BaSrCo2Ga2Sn4 (Amm2), on the lattice of BaSrPt2Ga2Sn4
functional: PBEsol+DMFT
long-time d-shell moment in the paramagnet (maximum over sites): 0.275 μB
max. d-shell μ_inst: 1.401 μB
quasiparticle mass renormalisation: 1.296

CdHgZn2Se3Te (P1)
functional: WC
remark: doubtful: the gap is so narrow that the bands may be inverted
conduction-band effective mass: 0.03 mₑ

stannite-type CZTSe, +2% biaxial strain in the (110) plane, other dimensions held
functional: PET-OMAD-S (machine-learned potential)
strain-induced change in total energy: 7.843 meV per atom
half-trace of the in-plane stress tensor (compression negative): 2.648 GPa

monoclinic wolframite scandium niobate
functional: PBEsol
G_H: 65.37 GPa
Young's modulus E in the Hill approximation: 174.3 GPa
VRH Poisson's ratio: 0.333
longitudinal wave velocity of the polycrystalline aggregate: 7.347 km/s
polycrystalline transverse sound velocity: 3.673 km/s
θ_D from the mean sound velocity: 543.0 K